Simulation summary

Task: estimate the optB88-vdW//rev-vdW-DF2 result for the reaction Ru(C2H5)Cp(CO)2* + O* → Ru(C2H5)(CO)2* + cyclo[CH(O)CHCHCHCH]* on Ru(10-15) precovered with 5.9 O per nm² (slab cell with a surface area of 1.69 nm²) (remark: the same calculation in rev-vdW-DF2 missed its lab check on clean surfaces' barriers; the layer rearranges into a higher form than its reference, and a lower one may exist; the barrier may be far too high, as the path may not begin at the reactant's lowest pose; the search may have missed a lower arrangement of the layer; a lower path, on which other bonds change too, may exist; the barrier may be too low, as DFT didn't follow the whole path; a lower path may have been missed; DFT didn't follow the whole path).
Answer: activation barrier from the separately adsorbed reactants 2.35 eV

Q: What does RPBE//rev-vdW-DF2 give for the reaction Rh(MeCp)* + O* → Rh* + cyclo[C(CH3)(O)CHCHCHCH]* on Rh(100) (remark: a ligand is bound by another atom than usual; an adsorbate's ring lies on the surface, and has nearly left its metal; the saddle is only one stage's, and another may be higher; DFT didn't follow the whole path)?
A: The activation barrier from the separately adsorbed reactants is 1.46 eV.

Q: What does r²SCAN+rVV10//rev-vdW-DF2 give for the reaction AlH(CH3)2Cl* + Cu* → AlH(CH3)Cl* + Cu(CH3)* on Al/Cu-terminated θ-CuAl2(101) (remark: the same calculation in rev-vdW-DF2 missed its lab check; a bond is so stretched that an adsorbate may be little more than its pieces; the saddle is only one stage's, and another may be higher; the barrier may be far too high, as the path may not begin at the reactant's lowest pose; DFT didn't follow the whole path)?
A: The activation barrier from the separately adsorbed reactants is 1.12 eV.

Q: What does r²SCAN+rVV10//rev-vdW-DF2 give for the reaction Ir(MeCp)(chd)* + O* → Ir(cyclo[CH2CHCHCHCHCH])(MeCp)* + OH* on Ir(100) (chd: 1,3-cyclohexadiene) (remark: the same calculation in rev-vdW-DF2 missed its lab check; an adsorbate's ring lies on the surface, and has nearly left its metal; DFT didn't follow the whole path)?
A: The activation barrier from the separately adsorbed reactants is 0.57 eV.

Task: estimate the optB88-vdW//rev-vdW-DF2 result for the reaction MoH2Cp2* + H* → MoHCp2* + H2* on Mo(111) (remark: the same calculation in rev-vdW-DF2 missed its lab check; an adsorbate's ring lies on the surface, and has nearly left its metal; the barrier may be far too high, as the path may not begin at the reactant's lowest pose).
Answer: activation barrier from the separately adsorbed reactants 2.76 eV

Task: estimate the rev-vdW-DF2 result for the reaction ZrF4* + AlCl3* → AlCl3F* + ZrF3* on Al-terminated D023-ZrAl3(110) (remark: this method missed its lab check).
Answer: activation barrier from the separately adsorbed reactants 1.23 eV

Task: estimate the optB88-vdW//rev-vdW-DF2 result for SiCH3* + H* → CH4* + Si* on Pt(111) (remark: the same calculation in rev-vdW-DF2 missed its lab check).
Answer: activation barrier from the separately adsorbed reactants 2.17 eV

Task: estimate the r²SCAN+rVV10//rev-vdW-DF2 result for H2* + Cl* → HCl* + H* on Mo5Si3 (110), Si-terminated surface (remark: the same calculation in rev-vdW-DF2 missed its lab check).
Answer: activation barrier from the separately adsorbed reactants 1.34 eV